orthorhombic InGeI3(110) slab (Cmcm), 4.1-Å-thick slab
functional: vdW-DF3-opt1
remark: doubtful: the cell's symmetry or starting geometry may have kept it from a lower structure
valence band maximum below the vacuum level: 6.00 eV

BiSbSe2Te (P21/m), sheet, 1 layer
functional: rVV10
valence band maximum below the vacuum level: 5.86 eV